Computed values

[DFT (r2SCAN)] InGa4PAs4(11-20) surface [R3m, #160], film thickness 4.0 Å: surface energy = 0.52 J m-2
[DFT-PBEsol] yttrium iron oxide YFe2O4 [C2/m, #12]: D(E) averaged from about 0.4 eV below to about 0.4 eV above E_F = 0.451 states/eV per atom, largest single-site spin moment (m_max) = 3.392 μ_B
[vdW-DF-cx] La4AgAl [P4/mmm], (110) surface, 8.2 Å film: work function Φ = 2.50 eV
[DFT (r2SCAN)] bismuth oxide BiO2 [C2/c, #15], (110) surface plane, film thickness 5.9 Å: work function Φ = 5.57 eV
[DFT (r2SCAN)] beta-cristobalite-type GeO2(110) surface [I-42d, #122], film thickness 7.2 Å: E_vac − E_CBM = 5.54 eV
[DFT-PBEsol] cesium sodium iron bromide Cs2NaFeBr6 [I4/mmm, #139], V_Br⁰, 30-atom cell, μ_i = μ_i(pure element) (remark: not the ground state): formation energy E_f = 0.93 eV
[OFR2] Ta2GaC MAX phase, Pb_Ta, substituted fraction x = 1/16: D(E) averaged from about 0.4 eV below to about 0.4 eV above E_F = 0.379 states/eV per atom
[optB88-vdW] calcium platinum zinc silicide Ca2Pt4ZnSi3 [P-4m2, #115], Ga_Pt (site 2 of 3), substituted fraction x = 1/16 (remark: doubtful: it includes the strain energy of another functional's geometry): ΔE_sub = 1.17 eV
[HISS] InGaSSe [Pmn21, #31]: theoretical band gap = 2.22 eV
[DFT (r2SCAN)] titanium sulfide TiS2, Cl_S in a sheet, substituted fraction x = 1/24: lattice parameter a = 3.425 Å, thickness t measured between outermost atomic centres = 2.869 Å, avg. dopant–NN distance (3 neighbors) = 2.589 Å, ΔA_atom/A_atom = 0.015 %
[mBEEF] Ga3AlAs2Sb2 [C2, #5], V_Ga⁰ (site 2 of 2), 32-atom cell, μ_i = μ_i(pure element) (remark: doubtful: it includes the strain energy of another functional's geometry): formation energy E_f = 3.09 eV
[DFT (r2SCAN)] LiFeSiO4 [Pc], neutral O vacancy (site 2 of 4), 28-atom cell: maximum host-atom displacement = 0.225 Å
[PBEsol+D3] cesium lithium lead selenide CsLiPbSe2 [C2/m, #12], (110) surface plane, film thickness 8.6 Å (remark: doubtful: it includes the strain energy of another functional's geometry): surface energy = 0.33 J m-2
[hybrid DFT (HSE06)] Nb-Mo-Cu compound Nb2MoCu [P4/mmm, #123], Mo_Nb⁰, supercell of 32 atoms: D(E) averaged from about 0.4 eV below to about 0.4 eV above E_F = 0.595 states/eV per atom
[r2SCAN+rVV10] MnFe2Ni [P3m1]: E_f = 0.12 eV per atom
[hybrid DFT (HSE06)] CsHO [Pnma], Rb substituting for Cs, 1 in 16: theoretical largest energy gap near the Fermi level = 5.223 eV, theoretical E_LUMO − E_HOMO = 5.223 eV